{"compound": "Cr3Mo", "space_group": "Fm-3m, No. 225", "method": "DFT-PBE", "remark": "doubtful", "energy of mixing from Cr and Mo in the Im-3m structure [meV/atom]": 58.74}